Calculated properties

According to PET-OMAD-S (machine-learned potential), tetragonal Cu2InGaS4 (I-42m) (pressure: 3 GPa) has an average volume per atom of 19 Å^3/atom.

According to MACE-MPA-0 (machine-learned potential), Ni2CuIn2 (P3m1) has a C44 of 32.70 GPa, a ν (Hill average) of 0.332, a v_L (polycrystal) of 4.237 km/s, a polycrystalline transverse sound velocity of 2.123 km/s and a Θ_D (elastic) of 278.5 K.